First-principles data

CuPdO2 (space group Pmmm) by r²SCAN+U → states at the Fermi level 0.14 per eV per atom
Sr$_{2}$Ir$_{2}$Ga (space group C2/c, #15) by r²SCAN → states at the Fermi level 0.47 per eV per atom
Ca2Ni3CuSb4 (space group P-4m2) by r²SCAN → states at the Fermi level 0.42 per eV per atom
Fe$_{3}$Co$_{5}$ (space group C2, #5) by r²SCAN → states at the Fermi level 0.57 per eV per atom
La$_{2}$Pd$_{9}$Al$_{16}$ (space group Immm, #71) by r²SCAN → states at the Fermi level 0.26 per eV per atom
MgPdP (space group P$\bar{6}$2m, #189) by r²SCAN → states at the Fermi level 0.54 per eV per atom
HgV$_{4}$O$_{10}$ (space group C2/m, #12) by r²SCAN+U → states at the Fermi level 0.077 per eV per atom
Ba$_{7}$Cu$_{3}$ (space group P6$_{3}$mc, #186) by r²SCAN → states at the Fermi level 0.89 per eV per atom